DFT results

| formula | symmetry | case | theory | remark | result | lab value |
|---|---|---|---|---|---|---|
| TlBiS₂ (thallium bismuth disulfide) | P2₁/c | - | HSE | - | theoretical electronic band gap 1.72 eV | TlBiS2 (R-3m): band gap 0.4 eV |
| InY₅Te₄ | Immm | - | r²SCAN+rVV10 | - | shear modulus 30 GPa; Young's modulus E 77 GPa | - |
| Au₈Mn(3 0 1) surface | I4/mmm | slab: large | r²SCAN | - | r²SCAN ΔE_ads(H) 0.04 eV; r²SCAN ΔE_ads(N) 1.63 eV; r2SCAN-calculated ΔΔE_ads(H − N) -1.587 eV | - |
| SrCr₂O₇ (strontium dichromate) | P4₂/nmc | - | r²SCAN | - | density 3.38 g/cm³; energy above the lowest-energy combination of other phases -4 meV per atom; crystal binding energy relative to isolated atoms 5.07 eV per atom | - |
| CdCuF₄ | I4/mcm | - | HSE | - | theoretical electronic band gap 5.46 eV | - |
| AgMg2InS4 | Cm | - | r²SCAN+rVV10 | - | mean atomic volume 23.2 Å3/atom | - |
| Bi₃OTe₃(202̄1) surface | P6₃/m | - | r²SCAN+rVV10 | - | electron work function 3.93 eV | - |
| InCdF₅ | C2/c | - | an optimally tuned hybrid (PBE-based, with a spin-orbit correction) | - | excess of the minimum direct energy gap over Eg as predicted by the optimally tuned hybrid 0.00 eV | - |
| InS | Pnnm | start: r²SCAN | GW (G₀W₀@r²SCAN) | - | theoretical electronic band gap 2.70 eV | band gap 2.07 eV (β, orthorhombic, indirect) |
| TiNdLiO₄ | P4/nmm | - | r²SCAN | 4f moments left out | magnetic moment 0.00 μ_B/atom | - |
| AlCdCuS₃ | C222 | - | HSE | - | theoretical electronic band gap 2.34 eV | - |
| L12 Au₃Ag(1 1 1) surface | Pm3̄m | - | RPA, on RPBE's structures | - | adsorption energy of CO in the random phase approximation -0.03 eV | - |
| Ba2InBi3 | Pnma | - | r²SCAN | - | density 7.41 g/cm³; energy above the lowest-energy combination of other phases 28 meV per atom; crystal binding energy relative to isolated atoms 3.01 eV per atom; density of states at the Fermi energy 0.24 per eV per atom | - |
| ordered Mg₀.₂Cd₀.₈O | I4/m | - | r²SCAN | - | density 7.44 g/cm³; energy above the lowest-energy combination of other phases 45 meV per atom; crystal binding energy relative to isolated atoms 3.57 eV per atom | - |
| VPt2Be | P4/mmm | - | r²SCAN | - | density 14.53 g/cm³; energy above the lowest-energy combination of other phases 4 meV per atom; crystal binding energy relative to isolated atoms 5.70 eV per atom; density of states at the Fermi energy 0.31 per eV per atom | - |
| Ba3VO5 | I4/mcm | (112) surface | r²SCAN+U | with the H2O split | H₂O adsorption energy (ΔE_ads) at a cationic metal or metalloid center -2.36 eV; E_ads(CO) − E_ads(H₂O) on a metal or metalloid ion 1.65 eV | - |
| SnGaNb₆(1 1 1) surface | Pm3̄ | - | r²SCAN | - | electron work function 3.83 eV | - |
| SnGa₂MgN₄ | I4̄2m | - | QSGW | - | Eg^dir (QSGW) 3.42 eV | - |
| TaScMg₂O₆ | R3 | - | r²SCAN | - | mean atomic volume 11.0 Å3/atom | - |
| Bi3SbSe6 | P21/m | - | r²SCAN+rVV10 | - | theoretical electronic band gap 0.90 eV | - |
| SnRhLu(101̄0) surface | P6̄2m | - | r²SCAN | - | electron work function 3.84 eV | - |
| BiY₃S₆ | P2₁/m | - | r²SCAN | - | ΔEf -1.89 eV per atom | - |
| rock-salt SrSe | Fm-3m | - | HSE | - | theoretical electronic band gap 3.06 eV | band gap 3.81 eV (NaCl structure, 2 K, indirect, X-Gamma) |
| Cu₄Zr₃Si₄(0 1 1) surface | Immm | - | r²SCAN | - | surface energy γ 1.75 J m⁻² | - |
| Pt₂Hf₃Mg | Pmc2₁ | - | r²SCAN | - | mean atomic volume 20.0 Å3/atom | - |
| GaCu₂Sc₃ | P3̄m1 | - | r²SCAN+rVV10 | - | density 5.27 g/cm³; energy above the lowest-energy combination of other phases 6 meV per atom; crystal binding energy relative to isolated atoms 4.41 eV per atom; density of states at the Fermi energy 0.67 per eV per atom | - |
| Y₂CaSe₄(1 1 0) surface | P2/m | - | r²SCAN | - | surface energy γ 0.58 J m⁻² | - |
| BeCdS₂ | I4̄2d | - | HSE | - | theoretical electronic band gap 3.53 eV | - |
| In₂GeTe(1 0 2) surface | I4̄2d | - | r²SCAN | - | surface energy γ 0.49 J m⁻² | - |
| MgB7 | Imma | interstitial Cl | a hydrogen-like model (on r²SCAN's band mass) | a hydrogen-like estimate | depth of the donor charge transition level from the CBM 0.01 eV; deepest defect transition level, from the nearer of the VBM and CBM 0.01 eV | - |
| SnBaLi₂Te₄ | I4̄2m | - | HSE06+D3 | - | mean atomic volume 31.1 Å3/atom | - |
| InGaAlSb3 | Imm2 | - | r²SCAN+rVV10 | - | theoretical minimum direct band gap 0.63 eV; theoretical band gap in the presence of spin-orbit coupling 0.43 eV | - |